Computed values

amorphous multicomponent oxide with In, Ga and Zn cations in a mole ratio of 1:3:6, O atom (neighbours Ga at 1.86 Å (which has 4 O), Ga at 1.86 Å (4 O), Zn at 2.06 Å (4 O); 2.3 Å from the defect) at an O vacancy (charge +2; the missing O was bonded to 1 In, 1 Ga and 1 Zn; nearest metals Ga at 2.3 Å, Zn at 2.4 Å, In at 2.5 Å, Ga at 2.7 Å and Zn at 3.2 Å) by r2SCAN meta-GGA (remark: such values missed their lab check; a learned potential made the glass) -> quadrupole coupling C_Q of ¹⁷O -4.00 MHz, field-gradient asymmetry η 0.66